Simulation summary

zincblende CdTe, Cl–H defect pair (Cl_Te–H_i), charge 0, atom: Te with 4 Cd at 2.84 to 2.86 Å, 4.6 Å from the defect | r2SCAN meta-GGA | ground-state q_Bader(Te) -0.60 e | Te Bader charge variation ΔQ with respect to the perfect lattice 0.00 e